Task: estimate the r²SCAN result for VNi (Pmma).
Answer: D(E) averaged from about 0.4 eV below to about 0.4 eV above E$_{F}$ 0.917 states/eV per atom and total energy with respect to the CsCl structure type -127.2 meV atom⁻¹